[HSE06] MgAlNO in Pca2₁, gallium dopant on an aluminum site, 12.5% Ga-doped: unit-cell parameter a = 5.533 Å, lattice parameter b = 6.363 Å, lattice parameter c = 5.076 Å, doped-site bond distance d_avg, averaged over the 4 nearest neighbours = 1.927 Å, relative change in volume per atom = 0.722 %
[r2SCAN] WAu(110) slab in Pm-3m, 13.6 Å thin film: E_vac − E_F = 5.00 eV
[HSE06] La₅ZnPb₃ in P6₃/mcm: second-order elastic constant C33 = 61.60 GPa, second-order elastic constant C44 = 23.72 GPa, Hill-averaged Poisson ratio = 0.292, longitudinal sound velocity v_l (polycrystalline) = 3.216 km/s, S-wave velocity of the polycrystalline material = 1.743 km/s, Debye temperature from elastic wave velocities = 181.7 K
[r2SCAN+D3(BJ)] GaAl₇As₈ in Amm2, neutral missing aluminum atom (site 2 of 4), 64-atom simulation cell, with respect to the elemental phases (remark: doubtful: it includes the strain energy of another functional's geometry): energy of formation = 4.66 eV
[HSE06] Ba₂TlNbO₆ in R-3, neutral hydrogen interstitial, 30 atoms/cell: theoretical width of the largest electronic gap close to E_F = 2.668 eV, theoretical HOMO-LUMO energy gap ΔE_HL = 0.000 eV
[HSE06] WZn₆ in Fm-3m, chromium dopant on a tungsten site, 1 in every 4 substituted: spin polarization ratio near the Fermi energy = -50.23 %, largest on-site spin moment = 3.516 Bohr magnetons
[PBEsol] Sr₂P in Fd-3m: mean atomic volume = 40.2 A^3/atom
[DD-RSH-CAM] Mg₂GeO₄ in Imma, bismuth dopant on a germanium site, 12.5% Bi-doped: theoretical HOMO-LUMO energy gap ΔE_HL = 2.763 eV, net spin magnetic moment per cell = 1 Bohr magnetons, largest on-site spin moment = 0.225 Bohr magnetons